Computed values

Task: estimate the r2SCAN on HSE06 geometries result for a Cr-on-Ga substitution (Cr_Ga) in β-Ga₂O₃ (charge +2, spin 1/2, on the Ga site with 4 O at a mean 1.84 Å, about Cs symmetry, nucleus: Ga with 6 O at 1.91 to 2.13 Å, 3.44 Å from the atom with the most spin, mean of 2 alike).
Answer: ⁶⁹Ga nuclear quadrupole coupling eQV_zz/h 18.0 MHz and atomic spin population (Voronoi partitioning) 0.005 electrons

Task: estimate the PBEsol on HSE06 geometries result for a N-on-O substitution paired with an In vacancy defect (N_O–Vac_In) in Ga1 In1 O4 Zn1 (space group P2/m) (Ga and Zn ordered in rows, charge 0, spin 1, on the In site with 6 O at a mean 2.19 Å and the O site with 1 Ga and 3 In at a mean 2.15 Å, about C1 symmetry, nucleus: Ga with 5 O at 1.86 to 2.09 Å, 4.49 Å from the atom with the most spin).
Answer: ⁶⁹Ga nuclear quadrupole coupling eQV_zz/h -17.5 MHz and atomic spin population (Voronoi partitioning) 0.000 electrons

Q: What does PBEsol on HSE06 geometries give for a Sb-on-N substitution (Sb_N) in alpha-GaN (charge +1, spin 1/2, about C1 symmetry, nucleus: Ga with 3 N at 1.92 to 1.94 Å and 1 Sb at 2.41 Å, 2.41 Å from the atom with the most spin)?
A: The ⁶⁹Ga nuclear quadrupole coupling eQV_zz/h is 17.4 MHz and the atomic spin population (Voronoi partitioning) is 0.020 electrons.